Simulation summary

We ran PBEsol on r2SCAN geometries on vacancy-assisted diffusion of substitutional Fe on N sites in TiTaN2 (I4_1/amd) (an ordered alloy) (remark: the same calculation in r2SCAN missed its lab check; diffusion in real samples may be far faster) and found that its Q with thermal equilibrium vacancies (relative to N2) is 4.26 eV.
We ran RPBE on r2SCAN geometries on Au migration by the vacancy mechanism in IrSi (Pnma) (on Ir's site, paired with a vacancy of Ir, axes b < a < c, rich limits set by the pure elements or spontaneous vacancies, ignoring other compounds) (remark: the same calculation in r2SCAN missed its lab check; an upper bound; diffusion in real samples may be far faster) and found that its activation energy of diffusion with equilibrium vacancies, Ir-rich is 4.44 eV and its activation energy of diffusion with equilibrium vacancies, Si-rich is 3.11 eV.
We ran PBEsol on r2SCAN geometries on Li diffusion via vacancies in TiSi2 (titanium disilicide) (Cmcm) (on Si's site, paired with a vacancy of Si, axes a < c < b, rich limits set by the pure elements or spontaneous vacancies, ignoring other compounds) (remark: the same calculation in r2SCAN missed its lab check; diffusion in real samples may be far faster) and found that its activation energy of diffusion with equilibrium vacancies, Ti-rich is 0.95 eV and its activation energy of diffusion with equilibrium vacancies, Si-rich is 1.96 eV.
When Nb diffusion via vacancies in RuSi (ruthenium monosilicide) (Pm-3m) (on Ru's site, paired with a vacancy of Ru, rich limits set by the pure elements or spontaneous vacancies, ignoring other compounds) is calculated with optB86b-vdW on r2SCAN geometries (remark: the same calculation in r2SCAN missed its lab check; may not be converged with the cell's size; an upper bound; diffusion in real samples may be far faster), the activation energy of diffusion with equilibrium vacancies, Ru-rich is 4.54 eV and the activation energy of diffusion with equilibrium vacancies, Si-rich is 3.94 eV.
When Pd diffusion via vacancies in OsAl (Pm-3m) (on Os's site, paired with a vacancy of Os, rich limits set by the pure elements or spontaneous vacancies, ignoring other compounds) is calculated with DFT-r2SCAN (remark: this method missed its lab check; an upper bound; diffusion in real samples may be far faster), the activation energy of diffusion with equilibrium vacancies, Os-rich is 4.30 eV and the activation energy of diffusion with equilibrium vacancies, Al-rich is 3.42 eV.
When Os diffusion via vacancies in MoP (molybdenum monophosphide) (P-6m2) (on Mo's site, paired with a vacancy of Mo, rich limits set by the pure elements or spontaneous vacancies, ignoring other compounds) is calculated with RPBE on r2SCAN geometries (remark: the same calculation in r2SCAN missed its lab check; a structure wasn't relaxed in its final electronic state; diffusion in real samples may be far faster), the activation energy of diffusion with equilibrium vacancies, Mo-rich is 5.66 eV and the activation energy of diffusion with equilibrium vacancies, P-rich is 4.41 eV.
When K diffusion via vacancies in Ru2Al3 (I4/mmm) (on Ru's site, paired with a vacancy of Ru, rich limits set by the pure elements or spontaneous vacancies, ignoring other compounds) is calculated with RPBE on r2SCAN geometries (remark: the same calculation in r2SCAN missed its lab check; may not be converged with the cell's size; diffusion in real samples may be far faster), the activation energy of diffusion with equilibrium vacancies, Ru-rich is 4.39 eV and the activation energy of diffusion with equilibrium vacancies, Al-rich is 2.70 eV.
When Mg diffusion via vacancies in HfC (hafnium(IV) carbide) (Fm-3m) (on Hf's site, paired with a vacancy of Hf, rich limits set by the pure elements or spontaneous vacancies, ignoring other compounds) is calculated with DFT-r2SCAN (remark: this method missed its lab check; a lower path may be missing; diffusion in real samples may be far faster), the activation energy of diffusion with equilibrium vacancies, Hf-rich is 11.74 eV and the activation energy of diffusion with equilibrium vacancies, C-rich is 10.30 eV.
We ran RPBE on r2SCAN geometries on Cd diffusion via vacancies in RuTi (Pm-3m) (on Ti's site, paired with a vacancy of Ti, rich limits set by the pure elements or spontaneous vacancies, ignoring other compounds) (remark: the same calculation in r2SCAN missed its lab check; may not be converged with the cell's size; an upper bound; diffusion in real samples may be far faster) and found that its activation energy of diffusion with equilibrium vacancies, Ru-rich is 4.51 eV and its activation energy of diffusion with equilibrium vacancies, Ti-rich is 5.99 eV.
We ran RPBE on r2SCAN geometries on Mg diffusion via vacancies in HfN (hafnium(III) nitride) (Fm-3m) (on Hf's site, paired with a vacancy of Hf, rich limits set by the pure elements or spontaneous vacancies, ignoring other compounds) (remark: the same calculation in r2SCAN missed its lab check; diffusion in real samples may be far faster) and found that its activation energy of diffusion with equilibrium vacancies, Hf-rich is 4.85 eV and its activation energy of diffusion with equilibrium vacancies, N-rich is 4.09 eV.
When Bi diffusion via vacancies in TiSi (titanium monosilicide) (Pnma) (on Si's site, paired with a vacancy of Si, axes b < c < a, rich limits set by the pure elements or spontaneous vacancies, ignoring other compounds) is calculated with optB86b-vdW on r2SCAN geometries (remark: the same calculation in r2SCAN missed its lab check; an upper bound; diffusion in real samples may be far faster), the activation energy of diffusion with equilibrium vacancies, Ti-rich is 3.66 eV and the activation energy of diffusion with equilibrium vacancies, Si-rich is 5.20 eV.
We ran PBEsol on r2SCAN geometries on Li diffusion via vacancies in AuAl2 (gold dialuminide) (Fm-3m) (on Al's site, paired with a vacancy of Al, rich limits set by the pure elements or spontaneous vacancies, ignoring other compounds) (remark: the same calculation in r2SCAN missed its lab check; diffusion in real samples may be far faster) and found that its activation energy of diffusion with equilibrium vacancies, Au-rich is 2.18 eV and its activation energy of diffusion with equilibrium vacancies, Al-rich is 2.86 eV.
When Fe migration by the vacancy mechanism in ZrN (Fm-3m) (on Zr's site, paired with a vacancy of Zr, rich limits set by the pure elements or spontaneous vacancies, ignoring other compounds) is calculated with PBEsol on r2SCAN geometries (remark: the same calculation in r2SCAN missed its lab check; diffusion in real samples may be far faster), the activation energy of diffusion with equilibrium vacancies, Zr-rich is 5.88 eV and the activation energy of diffusion with equilibrium vacancies, N-rich is 2.90 eV.
When Zn migration by the vacancy mechanism in Ti2CN (I41/amd) (an ordered alloy, on Ti's site, paired with a vacancy of Ti) is calculated with DFT-r2SCAN (remark: this method missed its lab check; diffusion in real samples may be far faster), the activation energy of diffusion with equilibrium vacancies, referenced to bulk Ti is 9.57 eV.
We ran RPBE on r2SCAN geometries on Na diffusion via vacancies in VN (vanadium(III) nitride) (P-6m2) (on V's site, paired with a vacancy of V, rich limits set by the pure elements or spontaneous vacancies, ignoring other compounds) (remark: the same calculation in r2SCAN missed its lab check; a structure wasn't relaxed in its final electronic state; diffusion in real samples may be far faster) and found that its activation energy of diffusion with equilibrium vacancies, V-rich is 5.97 eV and its activation energy of diffusion with equilibrium vacancies, N-rich is 4.03 eV.
When Li diffusion via vacancies in RhAl (rhodium aluminide) (Pm-3m) (on Al's site, paired with a vacancy of Al, rich limits set by the pure elements or spontaneous vacancies, ignoring other compounds) is calculated with optB86b-vdW on r2SCAN geometries (remark: the same calculation in r2SCAN missed its lab check; may not be converged with the cell's size; diffusion in real samples may be far faster), the activation energy of diffusion with equilibrium vacancies, Rh-rich is 2.26 eV and the activation energy of diffusion with equilibrium vacancies, Al-rich is 3.99 eV.
When Mg diffusion via vacancies in Ta2AlC (P6_3/mmc) (on Al's site, paired with a vacancy of Al) is calculated with optB86b-vdW on r2SCAN geometries (remark: the same calculation in r2SCAN missed its lab check; diffusion in real samples may be far faster), the activation energy of diffusion with equilibrium vacancies, referenced to bulk Al is 3.79 eV.
We ran DFT-r2SCAN on Y migration by the vacancy mechanism in RuAl (Pm-3m) (on Ru's site, paired with a vacancy of Ru, rich limits set by the pure elements or spontaneous vacancies, ignoring other compounds) (remark: this method missed its lab check; an upper bound; diffusion in real samples may be far faster) and found that its activation energy of diffusion with equilibrium vacancies, Ru-rich is 3.70 eV and its activation energy of diffusion with equilibrium vacancies, Al-rich is 2.28 eV.
When Zr diffusion via vacancies in TaN (tantalum(III) nitride) (P-62m) (on Ta's site, paired with a vacancy of Ta, rich limits set by the pure elements or spontaneous vacancies, ignoring other compounds) is calculated with RPBE on r2SCAN geometries (remark: the same calculation in r2SCAN missed its lab check; may not be converged with the cell's size; diffusion in real samples may be far faster), the activation energy of diffusion with equilibrium vacancies, Ta-rich is 5.74 eV and the activation energy of diffusion with equilibrium vacancies, N-rich is 3.78 eV.
When Hf diffusion via vacancies in Ti5Si3 (pentatitanium trisilicide) (P6_3/mcm) (on Ti's site, paired with a vacancy of Ti, rich limits set by the pure elements or spontaneous vacancies, ignoring other compounds) is calculated with optB86b-vdW on r2SCAN geometries (remark: the same calculation in r2SCAN missed its lab check; a structure wasn't relaxed in its final electronic state; diffusion in real samples may be far faster), the activation energy of diffusion with equilibrium vacancies, Ti-rich is 5.58 eV and the activation energy of diffusion with equilibrium vacancies, Si-rich is 4.34 eV.
We ran DFT-r2SCAN on Ta migration by the vacancy mechanism in NbC (Fm-3m) (on Nb's site, paired with a vacancy of Nb, rich limits set by the pure elements or spontaneous vacancies, ignoring other compounds) (remark: this method missed its lab check; diffusion in real samples may be far faster) and found that its activation energy of diffusion with equilibrium vacancies, Nb-rich is 8.22 eV and its activation energy of diffusion with equilibrium vacancies, C-rich is 8.16 eV.
We ran RPBE on r2SCAN geometries on Sc diffusion via vacancies in TaSi2 (tantalum disilicide) (P6_222) (on Ta's site, paired with a vacancy of Ta, rich limits set by the pure elements or spontaneous vacancies, ignoring other compounds) (remark: the same calculation in r2SCAN missed its lab check; an upper bound; diffusion in real samples may be far faster) and found that its activation energy of diffusion with equilibrium vacancies, Ta-rich is 8.30 eV and its activation energy of diffusion with equilibrium vacancies, Si-rich is 6.96 eV.
We ran optB86b-vdW on r2SCAN geometries on La diffusion via vacancies in NiAl (nickel monoaluminide) (Pm-3m) (on Al's site, paired with a vacancy of Al, rich limits set by the pure elements or spontaneous vacancies, ignoring other compounds) (remark: the same calculation in r2SCAN missed its lab check; diffusion in real samples may be far faster) and found that its activation energy of diffusion with equilibrium vacancies, Ni-rich is 1.89 eV and its activation energy of diffusion with equilibrium vacancies, Al-rich is 2.95 eV.
When Pd diffusion via vacancies in MoN (molybdenum mononitride) (Pnma) (on Mo's site, paired with a vacancy of Mo, axes b < c < a, rich limits set by the pure elements or spontaneous vacancies, ignoring other compounds) is calculated with optB86b-vdW on r2SCAN geometries (remark: the same calculation in r2SCAN missed its lab check; the perfect host can distort, which makes this less sure; a structure wasn't relaxed in its final electronic state; diffusion in real samples may be far faster), the activation energy of diffusion with equilibrium vacancies, Mo-rich is 3.62 eV and the activation energy of diffusion with equilibrium vacancies, N-rich is 2.54 eV.
We ran optB86b-vdW on r2SCAN geometries on Mn diffusion via vacancies in IrO2 (iridium(IV) oxide) (P4_2/mnm) (on Ir's site, paired with a vacancy of Ir, rich limits set by the pure elements or spontaneous vacancies, ignoring other compounds) (remark: the same calculation in r2SCAN missed its lab check; a saddle isn't fully relaxed; a lower path may be missing; diffusion in real samples may be far faster) and found that its activation energy of diffusion with equilibrium vacancies, Ir-rich is 7.18 eV and its activation energy of diffusion with equilibrium vacancies, O-rich is 4.34 eV.
We ran optB86b-vdW on r2SCAN geometries on Y diffusion via vacancies in W (wolfram) (Im-3m) (on W's site, paired with a vacancy of W) (remark: the same calculation in r2SCAN missed its lab check on differences between solutes) and found that its intrinsic diffusion activation energy (equilibrium vacancies) is 4.70 eV and its activation energy of diffusion at a fixed vacancy concentration is 1.43 eV.
We ran RPBE on r2SCAN geometries on Bi diffusion via vacancies in PtAl2 (platinum dialuminide) (Fm-3m) (on Al's site, paired with a vacancy of Al, rich limits set by the pure elements or spontaneous vacancies, ignoring other compounds) (remark: the same calculation in r2SCAN missed its lab check; diffusion in real samples may be far faster) and found that its activation energy of diffusion with equilibrium vacancies, Pt-rich is 1.24 eV and its activation energy of diffusion with equilibrium vacancies, Al-rich is 2.56 eV.
We ran optB86b-vdW on r2SCAN geometries on W migration by the vacancy mechanism in Ni3Si (Pm-3m) (on Ni's site, paired with a vacancy of Ni, rich limits set by the pure elements or spontaneous vacancies, ignoring other compounds) (remark: the same calculation in r2SCAN missed its lab check; an upper bound; diffusion in real samples may be far faster) and found that its activation energy of diffusion with equilibrium vacancies, Ni-rich is 2.23 eV and its activation energy of diffusion with equilibrium vacancies, Si-rich is 1.63 eV.
We ran DFT-r2SCAN on Y diffusion via vacancies in Ti2AlN (P6_3/mmc) (on Al's site, paired with a vacancy of Al) (remark: this method missed its lab check; an upper bound; diffusion in real samples may be far faster) and found that its activation energy of diffusion with equilibrium vacancies, referenced to bulk Al is 3.69 eV.
We ran PBEsol on r2SCAN geometries on Ca migration by the vacancy mechanism in ZrB2 (P6/mmm) (on Zr's site, paired with a vacancy of Zr, rich limits set by the pure elements or spontaneous vacancies, ignoring other compounds) (remark: the same calculation in r2SCAN missed its lab check; may not be converged with the cell's size; diffusion in real samples may be far faster) and found that its activation energy of diffusion with equilibrium vacancies, Zr-rich is 11.81 eV and its activation energy of diffusion with equilibrium vacancies, B-rich is 8.56 eV.
We ran optB86b-vdW on r2SCAN geometries on Nb diffusion via vacancies in RhSi (rhodium monosilicide) (Pnma) (on Rh's site, paired with a vacancy of Rh, axes b < a < c, rich limits set by the pure elements or spontaneous vacancies, ignoring other compounds) (remark: the same calculation in r2SCAN missed its lab check; may not be converged with the cell's size; an upper bound; diffusion in real samples may be far faster) and found that its activation energy of diffusion with equilibrium vacancies, Rh-rich is 5.10 eV and its activation energy of diffusion with equilibrium vacancies, Si-rich is 3.53 eV.
We ran RPBE on r2SCAN geometries on Mg diffusion via vacancies in HfB2 (hafnium diboride) (P6/mmm) (on Hf's site, paired with a vacancy of Hf, rich limits set by the pure elements or spontaneous vacancies, ignoring other compounds) (remark: the same calculation in r2SCAN missed its lab check; may not be converged with the cell's size; diffusion in real samples may be far faster) and found that its activation energy of diffusion with equilibrium vacancies, Hf-rich is 10.19 eV and its activation energy of diffusion with equilibrium vacancies, B-rich is 7.25 eV.